{"formula": "LiLaTh2N4", "sg": "Cmcm", "xc": "r2SCAN", "elastic constant (C11) [GPa]": 270, "elastic constant (C12) [GPa]": 59.1, "elastic constant (C13) [GPa]": 72.9, "elastic constant (C22) [GPa]": 216, "elastic constant (C23) [GPa]": 83.8, "elastic constant (C33) [GPa]": 207}
{"formula": "BaTmAgSe3", "sg": "Cmcm", "xc": "r2SCAN+rVV10", "volume [Å³/atom]": 26.1}
{"formula": "KPb2LaBr8", "sg": "P2/m", "xc": "r2SCAN+rVV10", "nearest neighbours (La–Br) [Å]": 2.93, "nearest neighbours (Pb–Br) [Å]": 2.94, "nearest neighbours (K–Br) [Å]": 3.18}
{"formula": "Sr3AgZn", "sg": "P2_1/m", "xc": "r2SCAN", "mean Bader charge (Sr) [e]": 1.14, "mean Bader charge (Ag) [e]": -2.20, "mean Bader charge (Zn) [e]": -1.22}